Sr2SnO4 (P42/ncm), wavelength: 193, thickness: 2000, diameter: 80, bias: 5, gap: HSE06, bands: semilocal | a photodiode's simulation (drift-diffusion, with HSE06's gap and AMSET on r2SCAN's bands) | photodiode bandwidth 4.21 GHz | quantum efficiency at 193 nm 100 % | bandwidth-efficiency product 4.21 GHz | saturation current density 452.0 A/cm²
LiSm3SnSe3S4 (P6_3, No. 173) | DFT-r2SCAN | volume 23.1 Å³/atom